Simulation summary

Tl$_{2}$Ag$_{2}$HgF$_{6}$ (C2/m, monoclinic) / HSE06 / calculated least direct gap 3.48 eV / calculated band gap with spin-orbit coupling 3.20 eV / calculated least direct gap with spin-orbit coupling 3.42 eV
Y$_{3}$Al$_{3}$Cr$_{2}$O$_{12}$ (Ia$\bar{3}$d, cubic) / HSE06 / calculated least direct gap 5.03 eV
MgNiGeO4 (Imma) / HSE06 / calculated least direct gap 3.62 eV
Li$_{2}$CuSb (F$\bar{4}$3m, cubic) / HSE06 / calculated least direct gap 1.86 eV / calculated band gap with spin-orbit coupling 0.75 eV / calculated least direct gap with spin-orbit coupling 1.66 eV
Ca$_{10}$V$_{6}$O$_{25}$ (P$\bar{3}$, trigonal) / HSE06 / calculated least direct gap 4.01 eV / calculated band gap with spin-orbit coupling 3.99 eV
CuNi$_{2}$SbO$_{6}$ (R3, rhombohedral) / HSE06 / calculated least direct gap 1.64 eV / calculated band gap with spin-orbit coupling 1.59 eV
ZrSe2Cl12 (Fdd2) / r2SCAN+rVV10 / calculated least direct gap 3.26 eV
CsGdCdO3 (Cmcm) / HSE06 / calculated least direct gap 3.72 eV
Tl$_{2}$CdBr$_{3}$F (Immm, orthorhombic) / HSE06 / calculated least direct gap 3.55 eV / calculated band gap with spin-orbit coupling 2.99 eV / calculated least direct gap with spin-orbit coupling 3.28 eV
La$_{2}$TiVN$_{5}$ (Cmc2$_{1}$, orthorhombic) / r2SCAN / calculated least direct gap 1.10 eV
RbGeI$_{2}$Br (Cm, monoclinic) / r2SCAN+rVV10 / calculated least direct gap 0.69 eV / calculated band gap with spin-orbit coupling 0.60 eV
Li4Ag3CaF12 (Im-3) / HSE06 / calculated least direct gap 3.68 eV